First-principles data

Formula	Symmetry	Functional	Aggregate compressional wave velocity V_P [km s⁻¹]	Polycrystalline transverse sound velocity [km s⁻¹]	Debye temperature from elastic wave velocities [K]
Al4As3P	P-43m	PET-OMAD-S (machine-learned potential)	5.960	3.314	390.7